Within r2SCAN, a Ga atom (bonded to 4 O; 2.92 Å from the defect) at interstitial H (charge -1; as a hydroxyl; nearest metals Ga at 2.2 Å, Ga at 2.2 Å, Zn at 2.4 Å, Ga at 2.9 Å and Ga at 3.1 Å) in amorphous Ga-Zn oxide (Ga:Zn = 2:1) (remark: such values missed their lab check; a learned potential made the glass; metals trap two of the electrons) is found to have a quadrupole coupling C_Q of ⁷¹Ga of -15.9 MHz and a field-gradient asymmetry η of 0.48.
A Zn atom (bonded to 3 O and 1 H; to 4 O without the defect; 1.66 Å from the defect) at an O vacancy with one H 3.5 Å away (charge -1; as H on metal; the missing O was bonded to 1 In and 3 Zn; the metals nearest to the vacant site are In at 1.6 Å, In at 1.8 Å, Zn at 2.0 Å, Zn at 3.6 Å and In at 3.9 Å) in amorphous InGaZnO4 generated with a cooling rate of 270 K/ps was studied in LAK on r2SCAN geometries (remark: such values missed their lab check; a learned potential made the glass; metals trap two of the electrons, and in HSE06 such forms are almost never as stable as charge +1; includes a lasting rearrangement of the glass), where its quadrupole coupling C_Q of ⁶⁷Zn equals 20.9 MHz.
Within B3LYP-D4/C-PCM, the first intermediate in the aqueous oxidation of the Cd-Se bond of Cd(OH)(H2O)2-SeH (a cluster model of CdSe) by Br2 (3 further explicit waters, etchant at 1 mol/L, multistep oxidation; at this point: with the bond whole and no new group other than water on the metal) (remark: a structure keeps a stray imaginary mode) is found to have a Cd-Se distance (bond to the leaving group) of 2.836 Å.
Within PBEsol on HSE06 geometries, a Te-on-O substitution in monoclinic zirconia (charge -1, spin 1/2, on the O site with 3 Zr at a mean 2.09 Å, about C1 symmetry, nucleus: Zr with 7 O at 2.04 to 2.39 Å and 1 Te at 3.41 Å, 4.12 Å from the atom with the most spin) (remark: hardly checked against measurements for such a metal; the orbital term is left out, and may be large; the isotropic part lacks core polarization) is found to have an axial ⁹¹Zr hyperfine coupling b (A∥ = a + 2b) of 1.34 MHz.
A complex of a N-on-P substitution and the Ga vacancy in gallium phosphide (charge -3, C3v symmetry, local vibrational mode: the highest of 2, 2-fold degenerate) was studied in r2SCAN, where its harmonic wavenumber equals 643 cm-1, its harmonic wavenumber (64-site cell, one k-point) equals 645 cm-1 and its harmonic wavenumber (¹⁵N in place of ¹⁴N at the defect's N) equals 623 cm-1.
Within LAK on r2SCAN geometries, an O atom (bonded to 2 In, 1 Ga and 1 Zn; 3.07 Å from the defect) at interstitial H (charge -1; as H on metal; nearest metals In at 1.8 Å, Zn at 1.9 Å, Ga at 2.3 Å, In at 2.6 Å and In at 3.5 Å) in amorphous indium gallium zinc oxide with an atomic ratio of In:Ga:Zn = 2:3:1 (remark: such values missed their lab check; a learned potential made the glass; usually not the lowest form at this charge; includes a lasting rearrangement of the glass) is found to have a quadrupole coupling C_Q of ¹⁷O of 2.76 MHz.
An O atom (bonded to 2 Si at 1.59 to 1.71 Å with an angle of 144°; 3.0 Å from the defect's centre; 1.6 Å into the amorphous SiO2 from the interface) at a regular Si-Si bond with added N (charge -1; 1.0 Å into the Si from the interface) in a stack of SiO2/Si(001) system with nitrogen incorporation was studied in PBEsol ΔSCF on HSE06 geometries (remark: atoms' shifts narrowly missed their lab check; one small model of the interface), where its core-level O 1s binding-energy shift (relative to the same atom without the defect) equals -1.49 eV, its initial-state part of the O 1s shift (relative to the same atom without the defect) equals -1.43 eV and its final-state (screening) part of the O 1s shift (relative to the same atom without the defect) equals -0.06 eV.
NH2NH on Rh(111) at an initial Cp coverage of 1.9 nm⁻² (in-plane cell area 1.57 nm²) was studied in rev-vdW-DF2, where its shortest bond from adsorbate N to surface Rh equals 2.08 Å, its N-H bond length within the adsorbate equals 1.03 Å and its N-N bond length within the adsorbate equals 1.45 Å.
Within optB88-vdW on rev-vdW-DF2 geometries, an ordered monolayer of the thiol C10H5F17S (R-SH → RS* + ½ H2, R = 1H,1H,2H,2H-perfluorodecyl) on bare Re(0001) (3.05 molecules per nm², 1 per cell) (remark: not checked against measurements; noisy by about 0.05 eV) is found to have a work function of the uncoated surface of 5.25 eV.
Within r2SCAN-D4/SMD//B3LYP-D4, acid hydrolytic scission of the B–N bond in B(NH2)2–NHB(NH2)2 by H3O⁺ in water (boron nitride cluster model) (explicit solvation by 3 further H2O, 1 mol dm⁻³ etchant, by an associative mechanism) (remark: this method missed its lab check) is found to have a Gibbs energy of the third intermediate relative to the separated reactants (adduct, 25 °C) of -67.2 kJ/mol, a Gibbs energy of the fourth intermediate relative to the separated reactants (adduct, 25 °C) of -33.0 kJ/mol, a Gibbs energy of the fifth intermediate relative to the separated reactants (adduct, 25 °C) of -49.4 kJ/mol, a Gibbs energy of the sixth transition state relative to the separated reactants (B-N breaks, 25 °C) of -20.6 kJ/mol and a Gibbs energy of the product complex relative to the separated reactants (25 °C) of -48.2 kJ/mol.
Li at an interstitial site in dinickel silicide (space group Pnma) was studied in optB86b-vdW on r2SCAN geometries (remark: not checked against measurements), where its solution energy (against bulk Li) equals 2.56 eV.
Within HSE06, a complex of a Lu-on-Hf substitution and the O vacancy in baddeleyite-type hafnium oxide (lowest formation energy configuration for each q) (remark: its two charges lie on unlike sites or axes; not checked against measurements) is found to have a transition level above valence band (0/-1) of 4.52 eV, a pressure coefficient of the transition level's height above the valence band (0/-1) of 8 meV/GPa and a pressure coefficient of the transition level's depth below the conduction band (0/-1) of -7 meV/GPa.
the splitting of surface-bound SiH2I2 into surface-bound SiHI2 and one hydrogen adatom on the Si termination of C54-TiSi2(111) precovered with CH3 at an areal density of 10.3 nm⁻² (in-plane cell area 1.36 nm²) was studied in rev-vdW-DF2 (remark: this method missed its lab check on clean surfaces' barriers; the layer has a lower arrangement that the search missed; the surface itself rearranges; counts from the reactant's rearranged layer; may include a further rebuilding of the surface; the barrier may be too low, as DFT didn't follow the whole path), where its energy of the transition state relative to the gas-phase reactant equals 0.98 eV.
B on Al's site next to Ca on Al's site in wurtzite AlN (space group P63mc) (charge +1, spin 1, about C1 symmetry, nucleus: Al with 4 N at 1.86 to 1.91 Å, 4.52 Å from the atom with the most spin) was studied in r2SCAN on HSE06 geometries, where its quadrupole coupling eQVzz/h of ²⁷Al equals 6.01 MHz and its net spin on the atom (in its Voronoi cell) equals -0.005 electrons.
the reaction Ti(N(CH3)2)2Cl2* → Ti(N(CH3)2)Cl2* + N(CH3)2* on Al-terminated Al3Ti(110) precovered with 5.0 C2H5 per nm² (in-plane cell area 1.4 nm²) was studied in harmonic transition-state theory on rev-vdW-DF2 (remark: this method missed its lab check on clean surfaces' barriers; the barrier may be too high, as the path starts above the reactants' lowest state; the saddle has no imaginary mode on a rigid slab; the program warned about an electronic state; the layer rearranges into a higher form than its reference, and a lower one may exist; may be too fast, as any rise to the separated fragments isn't counted), where its log10 of the forward rate constant in s⁻¹ (200 °C) equals -15.3, its log10 of the forward rate constant in s⁻¹ (300 °C) equals -10.8, its log10 of the forward rate constant in s⁻¹ (400 °C) equals -7.7 and its log10 of the reaction probability per collision from the gas (300 °C, if the layer doesn't block it) equals -24.7.
An Al atom (bonded to 4 N at 1.85 to 2.13 Å; 2.0 Å from the defect's centre; 3.3 Å into the Al0.25Ga0.75N from the interface at the Ga face (0001) of GaN) at interstitial H (charge +1; 5.3 Å into the Al0.25Ga0.75N from the interface at the Ga face (0001) of GaN) in a stack of pseudomorphic Al0.25Ga0.75N on GaN(0001) was studied in r2SCAN ΔSCF on HSE06 geometries (remark: atoms' shifts narrowly missed their lab check; one small model of the interface; the alloy is an ordered stand-in; the frozen core made Al's shifts 12% off in test molecules), where its core-level Al 2p binding-energy shift (relative to the mean line inside the Al0.25Ga0.75N without the defect) equals 0.96 eV.
Within HISS, hydrogen interstitial (H_i) in amorphous In-Sn oxide with In:Sn = 9:1 (153-atom supercell, sample 4, EF at the CBM, referenced to ½H2) (remark: a learned potential made the glass; the activation energy is too high, to judge by measurements on In-Ga-Zn oxides) is found to have a lowest formation energy plus long-range migration barrier (charge +1) of 0.08 eV.
SiGe etching by aqueous OH⁻ plus N(CH3)4⁺ (cluster SiH(GeH3)2-GeH3, Si-Ge bond broken) (3 additional explicit water molecules, 1 M preassociated etchant, associative pathway) was studied in LC-ωPBE-D3(BJ)/SMD//B3LYP-D4 (remark: this method missed its lab check; ωB97M-V's barriers for Ge and SiGe are far above those from measured etch rates), where its Gibbs energy barrier at 25 °C (largest rise from the reactants or any minimum reached first) equals 53.1 kJ/mol and its log10 of the Eyring rate per bond in s⁻¹ (25 °C, 1 mol/L of preassociated etchant) equals 3.5.
gaseous FeH(CO)3 (name: tricarbonylhydridoiron) was studied in G0W0@ωB97X-D3(BJ)//ωB97X-D3(BJ) (remark: not checked against measurements), where its binding energy of occupied level 13 (counted from the highest, with levels of like energy grouped) equals 16.7 eV, its binding energy of occupied level 14 (counted from the highest, with levels of like energy grouped) equals 19.1 eV, its binding energy of occupied level 15 (counted from the highest, with levels of like energy grouped) equals 19.5 eV and its binding energy of occupied level 16 (counted from the highest, with levels of like energy grouped) equals 35.1 eV.
Within r2SCAN+rVV10, one H2O molecule in a-Y2Si2O7 (saddle point at a single cell's diffusion bottleneck, whose center is 1.05 Å from the closest atom of the guest-free glass, closest contact d(H–O) = 1.55 Å) (remark: a learned potential made the glass; bonds of the glass change; for the intact gas, which may also react with the glass; what the saddle joins is unconfirmed; the barrier is only a lower bound for its path; a lower path may be missing) is found to have a harmonic wavenumber of the guest with the glass held still (highest mode) of 3520 cm-1, a harmonic wavenumber of the guest with the glass held still (2nd highest mode) of 3020 cm-1, a harmonic wavenumber of the guest with the glass held still (3rd highest mode) of 1650 cm-1, a harmonic wavenumber of the guest with the glass held still (4th highest mode) of 970 cm-1, a harmonic wavenumber of the guest with the glass held still (5th highest mode) of 720 cm-1 and a harmonic wavenumber of the guest with the glass held still (6th highest mode) of 590 cm-1.
OH⁻-induced rupture of the Si–Si bond in the model SiGe cluster Si(OH)3-Si(SiH3)(GeH3)2 in water (explicit solvation by 3 further H2O, 1 mol dm⁻³ etchant, by an associative mechanism) was studied in ωB97M-V/SMD//B3LYP-D4 (remark: this method missed its lab check), where its electronic energy of the product complex relative to the separated reactants equals -178.3 kJ/mol.
An In atom (bonded to 4 O and 1 H; to 5 O without the defect; 2.18 Å from the defect) at an O vacancy holding two H (charge +2; as one H on metal and a hydroxyl; the missing O was bonded to 2 In and 1 Zn; nearest metals Zn at 1.8 Å, In at 2.2 Å, In at 2.5 Å, In at 3.4 Å and In at 3.4 Å) in amorphous oxide of In and Zn in the atomic ratio 5:1 was studied in HSE06 on r2SCAN geometries (remark: such values missed their lab check, which had only other elements; a learned potential made the glass), where its quadrupole coupling C_Q of ¹¹⁵In equals -265 MHz.
the gas-phase dissociative ionization e⁻ + Nb(tBu)Cl4 → NbCl4⁺ + tBu + 2 e⁻ was studied in r2SCAN-D4//ωB97X-D3(BJ) (remark: not checked against measurements), where its thermochemical threshold energy at 0 K equals 8.70 eV.
Within r2SCAN, a Ga atom (neighbours O at 1.80, 1.92 and 1.92 Å; H at 1.55 Å; nearest metal Ga at 2.85 Å; 1.55 Å from the defect) at an O vacancy holding one H (charge -1; as H on metal; the missing O was bonded to 2 In and 1 Ga; nearest metals In at 1.9 Å, In at 1.9 Å, Ga at 1.9 Å, In at 3.3 Å and Ga at 3.5 Å) in amorphous In-Ga oxide (In:Ga = 1:2) (remark: such values missed their lab check; a learned potential made the glass; metals trap two of the electrons, and in HSE06 such forms are almost never as stable as charge +1) is found to have a quadrupole coupling C_Q of ⁷¹Ga of 32.6 MHz and a field-gradient asymmetry η of 0.72.